Computed values

r2SCAN meta-GGA run on amorphous In-Ga mixed oxide with a molar In-to-Ga ratio of 3:1, In atom (bonded to 6 O at 2.09 to 2.28 Å), quenched structure 1, no defects (remark: such values missed their lab check, which had only other elements; a learned potential made the glass; the sign means little, as η is near 1) finished: C_Q(¹¹⁵In) = -133 MHz, electric field gradient asymmetry parameter = 0.94
RPBE ΔSCF on r²SCAN+rVV10 geometries run on adsorbate-free W(110), C atom (bonded to 2 N, and to 3 W of the surface) of intact adsorbed 1,3-dimethylimidazol-2-ylidene, surface coverage 0.88 nm⁻² (remark: not checked against measurements) finished: core-level C 1s binding-energy shift (relative to C bonded to 2 N in gaseous IMe, after adding the adsorbate-free surface's work function) = -0.31 eV
HSE06 on r²SCAN geometries run on amorphous In-Ga oxide (In:Ga = 1:5), Ga atom (bonded to 4 O; 3.02 Å from the defect) at interstitial H (charge +1; as a hydroxyl; nearest metals In at 2.4 Å, Ga at 2.5 Å, In at 2.6 Å, Ga at 3.0 Å and Ga at 3.4 Å) (remark: such values missed their lab check; a learned potential made the glass) finished: ⁷¹Ga quadrupolar coupling constant C_Q = 23.8 MHz
PBE0-D3(BJ) on r²SCAN+rVV10 geometries run on Si₄O₅N₂ (amorphous), reaction Si-O + HF → Si-F + H-O of one molecule with one Si-O bond, at the bond site of the lowest-energy saddle point identified (remark: barely checked against measurements; a learned potential made the glass; probably about 0.2 eV too low, to judge by coupled cluster on molecules) finished: E_TS − E(lowest state of the molecule beside the bond) = 0.71 eV